Computed values

Ti_Hf at the (111) CTB with a cation twin plane in HfN (Fm-3m, no. 225) was studied in r²SCAN (remark: not checked against measurements; the reference site may not be converged), where its segregation energy at the site closest to the fault plane (negative = bound) equals 0.330 eV, its minimum segregation energy among sites near the fault, negative if attractive equals 0.110 eV and its Δγ per 1% of sites (dilute random solution estimate) equals 7.1 mJ/m².
Within PBEsol on r²SCAN geometries, substitutional Fe solute on the Pt site at a coherent (111) twin boundary in Pt (Fm-3m, no. 225) (remark: not checked against measurements) is found to have a segregation energy at the site closest to the fault plane (negative = bound) of 0.011 eV and a minimum segregation energy among sites near the fault, negative if attractive of -0.020 eV.
Within r²SCAN+rVV10 on rescaled rev-vdW-DF2 geometries, Sc_Si in δ-Ni₂Si(100) (Ni termination, depth 0.6 Å) (axes b < a < c) (remark: the same calculation in rev-vdW-DF2 missed its lab check on pure metals) is found to have a segregation energy relative to the equivalent site 3.5 Å below the surface (negative if this site is favored) of -0.21 eV.
Within RPBE on rescaled rev-vdW-DF2 geometries, Si/Ti-terminated Ti₅Si₃(0001) with one Si atom 2.6 Å below the surface replaced by Mg (remark: the same calculation in rev-vdW-DF2 missed its lab check on pure metals; run without spin, though it may be magnetic; reference state: run without spin, though it may be magnetic) is found to have a segregation energy relative to the equivalent site 5.1 Å below the surface (negative if this site is favored) of -0.15 eV.
Cobalt on the iridium sublattice at the γ_us configuration for (111) slip by 1/6[11-2] in Ir (Fm-3m, no. 225) was studied in PBEsol on r²SCAN geometries (remark: not checked against measurements; this method finds another magnetic state), where its segregation energy at the site closest to the fault plane (negative = bound) equals -0.063 eV and its segregation energy on the site near the fault that is lowest in r2SCAN but not in this method, negative if bound equals -0.017 eV.
Within r²SCAN+rVV10 on rescaled rev-vdW-DF2 geometries, substitutional B at a top-layer Al site of the Al-terminated NiAl(100) surface (remark: the same calculation in rev-vdW-DF2 missed its lab check on pure metals) is found to have a segregation energy relative to the equivalent site 5.7 Å below the surface (negative if this site is favored) of -1.27 eV.
Within rev-vdW-DF2, one tin atom incorporated on the silicon sublattice of ScSi at 2.1 Å below the scandium-terminated (010) face (axes c < a < b) (remark: this method missed its lab check on pure metals; reference state: run without spin, though it may be magnetic) is found to have a segregation energy relative to the equivalent site 5.4 Å below the surface (negative if this site is favored) of -0.07 eV.
Within rev-vdW-DF2, the (111) face of copper with one cobalt atom incorporated substitutionally in its first atomic layer (remark: this method missed its lab check on pure metals; reference state: its moment differs between functionals, so its structure may too) is found to have a segregation energy relative to the equivalent site 4.1 Å below the surface (negative if this site is favored) of 0.36 eV.
Si in place of one Ti atom 2.2 Å below the TiN(100) surface was studied in RPBE on rescaled rev-vdW-DF2 geometries (remark: the same calculation in rev-vdW-DF2 missed its lab check on pure metals; run without spin, though it may be magnetic; reference state: run without spin, though it may be magnetic), where its segregation energy relative to the equivalent site 4.2 Å below the surface (negative if this site is favored) equals 0.13 eV.
Co/Si-terminated CoSi(100) with one Co atom 3.0 Å below the surface replaced by Zr was studied in rev-vdW-DF2 (remark: this method missed its lab check on pure metals), where its segregation energy relative to the equivalent site 4.3 Å below the surface (negative if this site is favored) equals -1.23 eV.
S in place of one Ta atom 0.6 Å below the N-terminated ε-TaN(10-11) surface (S relaxes off the site) was studied in rev-vdW-DF2 (remark: this method missed its lab check on pure metals; metastable, as the impurity lies over 1 eV lower away from the site; reference state: metastable, as a structure with a displaced host atom lies over 1 eV lower), where its segregation energy relative to the equivalent site 3.7 Å below the surface (negative if this site is favored) equals -6.09 eV.
Ir on Ag's site at the coherent twin boundary on (111) in Ag (Fm-3m) was studied in r²SCAN (VASP) (remark: not checked against measurements), where its segregation energy at the site closest to the fault plane (negative = bound) equals 0.029 eV and its minimum segregation energy among sites near the fault, negative if attractive equals 0.019 eV.
Within PBEsol on r²SCAN geometries, substitutional Cr solute on the W site at a coherent (112) twin boundary in W (Im-3m, no. 229) (remark: not checked against measurements; the guest's magnetic state differs between sites; this method finds another magnetic state) is found to have a segregation energy at the site closest to the fault plane (negative = bound) of 0.090 eV and a minimum segregation energy among sites near the fault, negative if attractive of -0.110 eV.
Al on Ti's site at the I2 stacking fault on (0001) in Ti (P63/mmc) was studied in PBEsol on r²SCAN geometries (remark: not checked against measurements), where its segregation energy at the site closest to the fault plane (negative = bound) equals -0.205 eV.
Scandium on the niobium sublattice at the γ_us configuration for (110) slip by 1/2[1-11] in Nb (Im-3m, no. 229) was studied in RPBE on r²SCAN geometries (remark: not checked against measurements), where its segregation energy at the site closest to the fault plane (negative = bound) equals -0.269 eV.
Substitutional Pt solute on the Au site at a coherent (111) twin boundary in Au (Fm-3m, no. 225) was studied in PBEsol on rescaled r²SCAN geometries (VASP) (remark: not checked against measurements), where its segregation energy at the site closest to the fault plane (negative = bound) equals 0.038 eV and its minimum segregation energy among sites near the fault, negative if attractive equals 0.024 eV.